Compound, Symmetry, Functional, Energy of formation [eV/atom]
lanthanum cobalt copper silicide La2CoCuSi4, "Amm2, #38", GGA-PBEsol, -0.76
Mg2Pb3GeSn2Se8, "C2/m, #12", HSE, -0.64
Mn-Co-Cd compound Mn5Co6Cd, "Cmmm, #65", SevenNet-l3i5 (machine-learned potential), 0.13
Y-Ni-Al-Ga compound YNiAl4Ga2, "R-3m, #166", r²SCAN, -0.41